Computed values

With rev-vdW-DF2, we obtain for the (100) face of ZrTiSi<sub>2</sub> (space group Pmn2<sub>1</sub>) (7.4 Å thick layer) a density of states within about 0.2 eV of the Fermi energy of 0.595 states/eV per atom.